Computed values

* gas-phase ligand exchange Cu(iPr-amd) + SiH2Cl2 → CuCl + SiH2ClN(C(CH3)(NCH(CH3)2))(CH(CH3)2), iPr-amd: N,N'-diisopropylacetamidinate: ωB97X-D3(BJ) reaction entropy ΔSr (298 K, 1 bar) -22.9 J/(mol K), zero-point vibrational energy contribution to the heat of reaction 5.3 kJ/mol
* wet-etch step in which H₃PO₄ in water breaks the Ge-Cl bond of Ge(OH)₃-Cl, with 3 extra explicit water molecules and 1 M etchant, via an associative route: ωB97M-V/SMD//B3LYP-D4 (remark: this method missed its lab check) E_elec(RC) rel. to isolated reactants -55.5 kJ/mol, electronic energy of the first transition state (Ge-O bond formation) relative to the separated reactants -42.2 kJ/mol, ΔE_elec of the first intermediate (adduct) vs. separated reactants -59.9 kJ/mol, electronic energy ΔE of the second TS (transfer of H) measured from the separated reactants -44.3 kJ/mol, electronic energy change on forming the second intermediate (an adduct) from the isolated reactants -57.3 kJ/mol, electronic energy of TS3 (Ge–Cl bond cleavage and H transfer) relative to separated reactants -35.1 kJ/mol
* H2Se adsorbed on bare NiSi(010), in the setting Pnma, whose b is the shortest axis, coverage 0.89 per nm², intact: vdW-DF2 (remark: the thin slab distorts; the surface is metastable, as it has a lower form; at best metastable, as a reacted form is lower in r2SCAN+rVV10) shortest bond length between an Se atom of the adsorbate and an Ni atom of the surface 2.66 angstrom
* a-InGaZnO (In:Ga:Zn = 1:3:2), O atom (bonded to 1 Ga and 2 Zn; 3.27 Å from the defect) at interstitial H (charge -1; as H on metal; nearest metals Zn at 1.6 Å, In at 2.1 Å, Ga at 2.4 Å, Ga at 3.1 Å and Ga at 3.2 Å): r²SCAN (remark: such values missed their lab check; a learned potential made the glass; usually not the lowest form at this charge; includes a lasting rearrangement of the glass) C_Q(¹⁷O) 4.40 MHz, EFG asymmetry parameter η 0.47
* gas-phase formation of Nb(CH₃O)₄Cl and SiH₂ClOCH₃ from Nb(CH₃O)₅ and SiH₂Cl₂ via ligand exchange: PW6B95-D3(BJ)//ωB97X-D3(BJ) (remark: not checked against measurements) 298 K reaction enthalpy -52.5 kJ/mol
* CuAu-I GaAlAs₂, Hf dopant on a Ga site, alloy with ordered site occupancies: DD-RSH-CAM (remark: this method missed its lab check on levels) ZPL position for hole capture by a center of charge 0 1.51 eV, Franck–Condon shift for hole capture at charge 0 0.10 eV, Eem (radiative h⁺ capture, initial charge 0) 1.41 eV, photoluminescence linewidth at 300 K for recombination of a valence-band hole with the defect in charge state 0 0.17 eV
* Ge(100)-2×1 saturated with one OH and one H per dimer (OH groups aligned on one side of the row), band of the umbrella of CH3 bonded to N (6 modes per cell) at the reacting site after the step O-H* + Hf(NMe2)4 → O-Hf(NMe2)3* + HNMe2, cell area 1.3 nm²: PBEsol (remark: the product may have lower forms) harmonic vibrational frequency (intensity-weighted average) 1380 cm^-1
* reaction Ru(EtCp)2* → Ru(cyclo[C(CHCH3)CHCHCHCH])(EtCp)* + H* on Ru(0001): harmonic transition-state theory on r2SCAN+rVV10//rev-vdW-DF2 (remark: the same calculation in rev-vdW-DF2 missed its lab check on barriers) log10 of the forward rate constant in s⁻¹ at 200 °C 10.2, log10 of the forward rate constant in s⁻¹ at 300 °C 10.8, log10 of the forward rate constant in s⁻¹ at 400 °C 11.1, log₁₀(k_−1/s⁻¹), reverse step, per site with θ = 1 for each reacting adsorbate, T = 300 °C -9.3, log₁₀ of the surface reaction probability per collision from the gas phase at 300 °C 0.0